Calculations on AgFe2OF5 (Imm2) (element: Fe) with r2SCAN+U+V yield a mean r2SCAN linear-response U of 5.27 eV and an average intersite interaction V with the ligands from r2SCAN linear-response theory of 1.18 eV.
With r2SCAN+U+V, we obtain for iron(II) pyrophosphate (C2/m) (element: Fe) a mean r2SCAN linear-response U of 6.70 eV and an average intersite interaction V with the ligands from r2SCAN linear-response theory of 1.03 eV.
Calculations on molybdenum(II) chloride (C2/m) (element: Mo) with r2SCAN+U+V yield a mean r2SCAN linear-response U of 3.20 eV and an average intersite interaction V with the ligands from r2SCAN linear-response theory of 0.12 eV.
Calculations on BeNi2F9 (P1) (element: Ni) with r2SCAN+U+V yield a mean r2SCAN linear-response U of 6.70 eV and an average intersite interaction V with the ligands from r2SCAN linear-response theory of 0.96 eV.
With r2SCAN+U+V, we obtain for FeWCl6 (Cc) (element: W) a mean r2SCAN linear-response U of 3.62 eV and an average intersite interaction V with the ligands from r2SCAN linear-response theory of 0.65 eV.
With r2SCAN+U+V, we obtain for FrMnF3 (P63/mmc) (element: Mn) a mean r2SCAN linear-response U of 4.15 eV and an average intersite interaction V with the ligands from r2SCAN linear-response theory of 0.83 eV.
With r2SCAN+U+V, we obtain for CsFeF4 (P4/mmm) (element: Fe) a mean r2SCAN linear-response U of 4.41 eV and an average intersite interaction V with the ligands from r2SCAN linear-response theory of 1.23 eV.
With r2SCAN+U+V, we obtain for manganese(II) iodate (P21) a mean r2SCAN linear-response U of 6.93 eV and an average intersite interaction V with the ligands from r2SCAN linear-response theory of 1.20 eV.
With r2SCAN+U+V, we obtain for rubidium copper trichloride (I4/mcm) (element: Cu) a mean r2SCAN linear-response U of 6.26 eV and an average intersite interaction V with the ligands from r2SCAN linear-response theory of 0.38 eV.
With r2SCAN+U+V, we obtain for Co3F8 (P-1) (element: Co) a mean r2SCAN linear-response U of 5.70 eV and an average intersite interaction V with the ligands from r2SCAN linear-response theory of 0.92 eV.